Simulation summary

| crystal | space group | system | theory | remark | result |
|---|---|---|---|---|---|
| AlCuPt₂ | Pmmm | - | HSE06 | doubtful: it includes the strain energy of another functional's geometry | ΔHf -0.84 eV atom⁻¹ |
| AlAs₆BiIn₆ | R3m | - | r2SCAN | - | lowest ω_opt(Γ) (< 0 if imaginary) 20.27 1/cm |
| Ta2O5 | Cmmm | +5.4% shear strain between [100] and [010] | PET-OMat-S (machine-learned potential) | - | strain energy 1.999 meV/atom; tangential stress 0.843 GPa |
| rhombohedral tetraaluminium tricarbide | - | - | BLYP | - | calculated minimum vertical band gap 2.304 eV |
| AsB₂P | P4̄m2 | uniaxial ε_[100] = -3.6%, ε⊥ = 0 | HSE06 | - | calculated band gap Eg 1.41 eV |
| ClH₂S₂Y | P2₁/m | - | r2SCAN | - | mean atomic volume 19.0 A^3/atom |
| Au₂Ga₂MgSr | P3̄m1 | - | r2SCAN | - | ΔHf -0.65 eV atom⁻¹ |
| Mg3Y3PdSi2 | P-62m | - | PBEsol | - | mean atomic volume 20.9 A^3/atom |